DFT results

We ran HISS on niobium substituting for platinum in Cu3Au-type Cu3Pt (1 out of 8) and found that its average DOS within approximately ±0.4 eV of the Fermi level is 0.244 states/eV per atom. When Al substituting for Ge (site 2 of 3) in BaSrGe3 (C2/c) (1 in 18) is calculated with r2SCAN meta-GGA, the average DOS within approximately ±0.4 eV of the Fermi level is 0.411 states/eV per atom. We ran HSE06 hybrid DFT on Pb substituting for Sb (site 3 of 3) in Pt2SnSb3 (Pm) (16.7% Pb) and found that its average DOS within approximately ±0.4 eV of the Fermi level is 0.244 states/eV per atom. We ran r2SCAN meta-GGA on orthorhombic Al3Cu2NiIr2 (Cmm2) and found that its average DOS within approximately ±0.4 eV of the Fermi level is 0.487 states/eV per atom. We ran BEEF-vdW on Co substituting for Rh in VRh (P4/mmm) (1 in 16) and found that its average DOS within approximately ±0.4 eV of the Fermi level is 1.116 states/eV per atom. When a neutral lanthanum interstitial in tetragonal CuAgLaGe2 (I-4m2) (25 atoms per supercell) is calculated with DFT-LDA, the average DOS within approximately ±0.4 eV of the Fermi level is 0.335 states/eV per atom. We ran HSE12s on germanium substituting for nickel in cubic NiTi2 (Fd-3m) (1 out of 8) and found that its average DOS within approximately ±0.4 eV of the Fermi level is 0.575 states/eV per atom. We ran LAK on tetragonal Al2PN (P4/mmm) and found that its average DOS within approximately ±0.4 eV of the Fermi level is 0.139 states/eV per atom and its ΔE_mix vs. Fm-3m AlN and Fm-3m AlP is 643.4 meV atom⁻¹. When mercury substituting for gallium (site 1 of 3) in orthorhombic Ga5Zr3 (Cmcm) (1 out of 20) is calculated with r2SCAN+SOC, the average DOS within approximately ±0.4 eV of the Fermi level is 0.368 states/eV per atom. When Al substituting for Co in Zr5CoPb3 (P63/mcm) (1 in 4) is calculated with DFT-LDA, the average DOS within approximately ±0.4 eV of the Fermi level is 0.848 states/eV per atom. When monoclinic CrVTi4N6 (C2/m) is calculated with HSE06 hybrid DFT, the average DOS within approximately ±0.4 eV of the Fermi level is 0.276 states/eV per atom, the spin polarization P close to the Fermi level is -6.46 % and the largest atomic spin magnetic moment is 2.524 μ_B. We ran DFT-LDA on trigonal Nb3Si5C8 (P3m1) and found that its average DOS within approximately ±0.4 eV of the Fermi level is 0.350 states/eV per atom. We ran HSE06 hybrid DFT on tetragonal Ag4LaMg8 (I4/mmm) and found that its average DOS within approximately ±0.4 eV of the Fermi level is 0.458 states/eV per atom, its polycrystalline shear modulus in the Voigt-Reuss-Hill approximation is 17.04 GPa, its VRH Young's modulus is 46.03 GPa, its stiffness matrix element C11 is 97.81 GPa, its stiffness matrix element C12 is 23.45 GPa and its stiffness matrix element C13 is 31.11 GPa. We ran HISS on a neutral yttrium monovacancy (14-fold site) in tetragonal Rh4ZrY3 (P4/mmm) (32 atoms per supercell) and found that its average DOS within approximately ±0.4 eV of the Fermi level is 0.388 states/eV per atom. We ran r2SCAN meta-GGA on a neutral molybdenum monovacancy in trigonal Mo3Ti3Ge2Si (P31m) (27 atoms per supercell) and found that its average DOS within approximately ±0.4 eV of the Fermi level is 0.665 states/eV per atom. We ran r2SCAN meta-GGA on La2IrPd3Ga4 (P-4m2) and found that its average DOS within approximately ±0.4 eV of the Fermi level is 0.607 states/eV per atom. When platinum substituting for nickel in hexagonal NiFeAs (P-62m) (1 out of 9) is calculated with r2SCAN meta-GGA (remark: not the ground state), the average DOS within approximately ±0.4 eV of the Fermi level is 0.565 states/eV per atom, the spin polarization P close to the Fermi level is -20.61 %, the total spin moment m_s of the cell is 24.71 μ_B and the largest atomic spin magnetic moment is 2.944 μ_B. We ran rev-vdW-DF2 on ZrSnPtSe6 (P3m1) and found that its average DOS within approximately ±0.4 eV of the Fermi level is 0.185 states/eV per atom. We ran OFR2 on a neutral molybdenum monovacancy in orthorhombic MoNbN2 (Pmma) (32 atoms per supercell) and found that its average DOS within approximately ±0.4 eV of the Fermi level is 0.382 states/eV per atom. When a neutral aluminum monovacancy (next to 6 Al, 2 Mo, 2 Nb and 2 Ti) in tetragonal Al5MoNbTi (P4/mmm) (32 atoms per supercell) is calculated with DFT-LDA, the average DOS within approximately ±0.4 eV of the Fermi level is 0.594 states/eV per atom. When tetragonal Al4Ga2PdY (P4/mmm) is calculated with MS1, the average DOS within approximately ±0.4 eV of the Fermi level is 0.211 states/eV per atom. When cobalt substituting for rhodium in tetragonal In2Rh (P4/mmm) (1 out of 8) is calculated with HSE12, the average DOS within approximately ±0.4 eV of the Fermi level is 0.355 states/eV per atom. We ran DFT-LDA on a neutral copper-on-cobalt antisite defect in rhombohedral Ni2Co3CuS8 (R3m) (28 atoms per supercell) and found that its average DOS within approximately ±0.4 eV of the Fermi level is 0.591 states/eV per atom. We ran HISS on orthorhombic IrCaSr2 (Pnma) and found that its average DOS within approximately ±0.4 eV of the Fermi level is 0.431 states/eV per atom. When a neutral antimony monovacancy in monoclinic Cu2Pd5Sb (C2/m) (32 atoms per supercell) is calculated with MS1 (remark: doubtful: the average over energy may be far from the value at the Fermi level itself, and can even change the other way), the average DOS within approximately ±0.4 eV of the Fermi level is 0.734 states/eV per atom. When scandium substituting for zirconium (site 3 of 3) in orthorhombic In6Zr5Hf (Immm) (1 out of 15) is calculated with HISS, the average DOS within approximately ±0.4 eV of the Fermi level is 0.487 states/eV per atom. We ran DFT-LDA on rhombohedral VHf2Se6 (R-3) and found that its average DOS within approximately ±0.4 eV of the Fermi level is 0.479 states/eV per atom, its spin polarization P close to the Fermi level is 62.57 % and its largest atomic spin magnetic moment is 1.113 μ_B. When tetragonal W12AlNb2 (I4/m) is calculated with DFT (PBEsol), the average DOS within approximately ±0.4 eV of the Fermi level is 0.564 states/eV per atom, the polycrystalline shear modulus in the Voigt-Reuss-Hill approximation is 124.0 GPa, the VRH Young's modulus is 324.6 GPa, the stiffness matrix element C11 is 446.7 GPa, the stiffness matrix element C12 is 203.6 GPa and the stiffness matrix element C13 is 194.7 GPa. We ran LAK on rhombohedral ordered AlAs0.5Sb0.5 (R-3m) and found that its average DOS within approximately ±0.4 eV of the Fermi level is 0.329 states/eV per atom. When tetragonal NiIr9Ti2 (P4/mmm) is calculated with DFT-LDA, the average DOS within approximately ±0.4 eV of the Fermi level is 0.954 states/eV per atom. When CaPd12 (P6/mmm) is calculated with r2SCAN+rVV10, the average DOS within approximately ±0.4 eV of the Fermi level is 1.321 states/eV per atom. We ran MS-B86bl on a neutral Mg-on-In antisite in Mg5Pd4In4 (P-1) (26-atom cell) (remark: doubtful) and found that its average DOS within approximately ±0.4 eV of the Fermi level is 0.266 states/eV per atom.